First-principles data

* H₂O adsorbed on OH-terminated amorphous Al₂O₃ (7.2 OH nm⁻²), coverage 0.90 × 10¹⁴ cm⁻², molecular state: RPA@PBEsol//r2SCAN+rVV10 (remark: not checked against measurements; one small patch, and a learned potential made the glass; the surface is metastable, as it has a lower form) energy of adsorption, negative when adsorption is favorable -0.69 eV
* amorphous HfO₂ surface with an OH density of 6.7 nm⁻², inhibitor layer of butyltrihydroxysilane (bound by Si(nBu)(OH)3 + OH* → SiC4H11O3* + H2O), slab cell with a surface area of 1.19 nm²: HSE06-D3(BJ)//r2SCAN+rVV10 (remark: r2SCAN+rVV10 missed its lab check on layers' densities and losses; one patch of a glass that a learned potential made; sensitive to the site; some protons have moved) coverage-dependent reaction energy per added molecule (0 to 0.8 molecules per nm²) -1.77 eV, coverage-dependent reaction energy per added molecule (0.8 to 1.7 molecules per nm²) -1.43 eV, coverage-dependent reaction energy per added molecule (1.7 to 2.5 molecules per nm²) -1.03 eV, coverage-dependent reaction energy per added molecule (2.5 to 3.3 molecules per nm²) -1.12 eV, coverage-dependent reaction energy per added molecule (3.3 to 4.2 molecules per nm²) -0.51 eV, coverage-dependent reaction energy per added molecule (4.2 to 5 molecules per nm²) -0.11 eV
* α-cristobalite SiO2(101) with 4.9 single silanols per nm², O atom (in C3H9O3Si; bonded to 2 O) of the adsorbed product of the step O-SiMe3* + O3 → O-SiMe2(CH2-OOOH)* (earlier: SiMe3(NMe2) binds at O-H and loses NMe2 as HNMe2), coverage 0.61 per nm²: r2SCAN on r2SCAN+rVV10 geometries (remark: the product may have lower forms) ground-state QTAIM charge of O -0.04 e
* hydrogen-passivated Ge(100)-2×1 surface with one hydrogen atom on each dimer atom, etch step (*Ge)2(*GeH)GeF + HF(g) + HF(g) → (*Ge)2GeF2 + *GeH2 + HF(g) (HF breaking the Ge-Ge dimer bond, with a second HF as the proton's relay), 1.28 nm² slab model: HSE06-D3(BJ)//r2SCAN+rVV10 (remark: its k-points omit Γ, so the gap may be too wide) computed band gap of the thin slab before the reaction step, including surface states 1.75 eV, E_HOMO − E_vac of the slab before reaction -5.41 eV, lowest unoccupied level of the slab relative to the vacuum level before reaction -3.66 eV, computed electronic band gap of the thin slab in the transition structure, with surface states included 1.60 eV, computed E_LUMO − E_HOMO of the reacted thin slab (surface states counted, any gas product removed) 1.83 eV, top of the slab's occupied states relative to vacuum at the end of the step, with any evolved gas removed -5.45 eV
* cubic gold (Au) [Fm3̄m, no. 225], isolated 0.95 nm thick (111) slab, 4-monolayer film, J ∥ [12̄1], 300 K: DFT (r2SCAN) (remark: not checked against measurements) ballistic conductance normalised to width 10.8 G₀/nm, ballistic conductance normalised to cross-sectional area 0.881 ×10¹⁵ S/m², (G_bal/A)/(G_bal/A)_bulk 1.02, electrical conductivity normalized to the bulk value for the same constant relaxation time 1.03
* cubic boron phosphide (BP) [F4̄3m, no. 216], 90° Shockley partials, Burgers vector 1/6⟨112⟩, line along ⟨110⟩, glide plane (111), core structure: glide set, with the single-period reconstruction, dipole array with cores 16 Å apart: DFT (r2SCAN) (remark: not checked against measurements) lower bound of the signed atomic volume change (Voronoi, vs. bulk) at the phosphorus core -6.4 %, max[(V_Voronoi − V_bulk)/V_bulk] over atoms at the P core 10.6 %
* β-Ga₂O₃ (C2/m) with substitutional W_Ga at a concentration of 1.6×10²¹ cm⁻³ (4.17% of Ga sites), dopants: neutral and periodic, site neighbors: 6 O, lattice: undoped r2SCAN, site symmetry: m, SOC: off: HSE06 on r2SCAN geometries (remark: not checked against measurements) mean energy of the minority-spin W d level in the conduction band (above the valence band edge) 7.55 eV, bottom of the minority-spin W d level in the conduction band (above the valence band edge) 7.09 eV, top of the minority-spin W d level in the conduction band (above the valence band edge) 8.01 eV, occupied fraction of the W d-derived minority-spin level inside the conduction band 0.0 %, share on W of the minority-spin W d level in the conduction band 56 %
* interstitial O near the interface in model 2 of a-SiO₂ on a-InGaZnO₄, at a depth of 1.1 Å in amorphous InGaZnO₄ from interface 2, first shell of 2 In + 1 Zn for defect charge +2 and 2 In + 1 Zn for -2: hybrid DFT (HSE06) (remark: one site in one model; a metastable level; the glass itself may hold the carrier; the defect moves or rebonds away from this site; not converged with the cell's size; this method missed its lab check) thermodynamic transition level ε(0/-1) relative to the valence band maximum of amorphous InGaZnO₄ 2.26 eV, E_CBM(a-InGaZnO₄) − ε(0/-1) 0.36 eV, thermodynamic transition level ε(0/-1) relative to the valence band maximum of amorphous SiO₂ 3.00 eV, E_CBM(a-SiO₂) − ε(0/-1) 4.47 eV